First-principles data

Q: What does DFT (PBEsol) give for Bi3Sb2Se (C2/m)?
A: The ΘD (elastic) is 141.3 K.

Q: What does HSE06 hybrid DFT give for a neutral Ti vacancy (next to 1 Co, 5 Pt, 5 Si and 4 Ti) in Ti4CoPt3Si4 (Pm) (24-atom cell, from the pure elements) (remark: doubtful: it includes the strain energy of another functional's geometry)?
A: The formation energy is 3.57 eV.

Q: What does r2SCAN meta-GGA give for a neutral Pt vacancy in YRhPt2 (P4/mmm, No. 123) (32-site supercell, all Δμ = 0 relative to the elemental phases)?
A: The formation energy is 2.02 eV.

Task: estimate the DFT (PBEsol) result for a CsLiTiF6(11-20) slab (P312, No. 149) (5.3 Å thick film).
Answer: surface energy per unit area 0.19 J/m²

Q: What does HSE06 hybrid DFT give for HfZrCu3 (Cmcm, No. 63)?
A: The computed band-gap energy is 0.00 eV.

Task: estimate the DFT (PBEsol) result for a neutral Se vacancy in Ag2SbTe2Se (Cm, No. 8) (36-atom simulation cell).
Answer: average displacement of first-nearest-neighbor atoms away from the defect site 1.132 angstrom and max. displacement of host atoms 1.311 angstrom

Q: What does BEEF-vdW give for the (11-20) surface of VCo2NiSi5 (P3m1) (7.5 Å film)?
A: The workfunction is 4.95 eV.

Task: estimate the r2SCAN meta-GGA result for a SnHgS2(10-10) slab (P-3m1, No. 164) (12.6 Å thick film).
Answer: electron affinity χ 5.14 eV

Q: What does DFT (PBEsol) give for Zr2AuAl3 (R-3m, No. 166)?
A: The electronic DOS in a window of about ±0.4 eV centered on the Fermi energy is 0.716 states/eV per atom.

Task: estimate the HSE06 hybrid DFT result for a substitutional S impurity at the Se site (site 5 of 5) in NbW3Se5Te3 (P1, No. 1) (site fraction 1/10).
Answer: electronic DOS in a window of about ±0.4 eV centered on the Fermi energy 0.251 states/eV per atom

Task: estimate the r2SCAN meta-GGA result for a substitutional Mo impurity at the Sr site in cubic perovskite SrSiO3 (site fraction 1/7).
Answer: net magnetic moment of the simulation cell (spin only) 4 Bohr magnetons and maximum local spin moment 3.207 Bohr magnetons

Task: estimate the DFT (PBEsol) result for a neutral H interstitial in Gd5Sb3 (P63/mcm) (32-atom cell).
Answer: electronic DOS in a window of about ±0.4 eV centered on the Fermi energy 2.354 states/eV per atom, spin polarization near EF -74.81 %, net magnetic moment of the simulation cell (spin only) 145.6 Bohr magnetons and maximum local spin moment 7.266 Bohr magnetons